Simulation summary

With r2SCAN+rVV10, we obtain for a surface O atom (bonded to 2 Si, and to C of the adsorbate; 1.8 Å below the adsorbate-free surface's top heavy atom) beside intact adsorbed CH2 on low-cristobalite SiO2 (101) facet terminated by single silanols at 4.9/nm² (surface coverage 0.61 nm⁻²) (remark: at best metastable, as a reacted form is lower) a shortest O–Si bond length of 1.72 Å, a distance from O to its farthest bonded Si neighbor of 1.73 Å and a r(O_surf–C_ads) of 1.58 Å.

Calculations on an O atom (bonded to 2 Si of the surface) of adsorbed atomic O on pristine β-Si3N4(0001) (surface coverage 0.67 nm⁻²) with r2SCAN+rVV10 (remark: the surface is metastable, as it has a lower form; a bond of the surface opens) yield a d_min(O_ads–Si_surf) of 1.65 Å, a distance from O to the farthest surface Si atom bonded to it of 1.67 Å and a perpendicular height above the outermost heavy atom of the adsorbate-free substrate of -0.3 Å.

Calculations on an O atom (bonded to 2 Si of the surface) of adsorbed atomic O on Si0.5Ge0.5(100)-(2×1):H with one H per dimer atom (surface coverage 0.82 nm⁻²) with r2SCAN+rVV10 (remark: one random arrangement of the alloy; a bond of the surface opens) yield a d_min(O_ads–Si_surf) of 1.64 Å, a distance from O to the farthest surface Si atom bonded to it of 1.65 Å and a perpendicular height above the outermost heavy atom of the adsorbate-free substrate of -0.1 Å.